Calculated properties

triclinic WHgI₆ (P-1) / HSE06+D3 / energy of formation: -0.11 eV/atom
orthorhombic Sc₂Ge₅ (Pmm2) / r2SCAN / energy of formation: -0.48 eV/atom
monoclinic HfPdO₄ (P2/c) / r2SCAN / energy of formation: -2.03 eV/atom
rhombohedral W₅Nb₃Mg₂ (R-3m) / r2SCAN / energy of formation: 0.31 eV/atom
monoclinic AlCdGeAs₃ (Pc) / r2SCAN+rVV10 / energy of formation: -0.28 eV/atom
Ba2(AsO4)F (Pbcm) / r2SCAN+rVV10 / energy of formation: -2.87 eV/atom
W3RhP2 (I-4m2), no spin / r2SCAN+rVV10 / energy of formation: -0.39 eV/atom
monoclinic Ga₂BiO₅ (P2₁/c) / r2SCAN+rVV10 / energy of formation: -1.74 eV/atom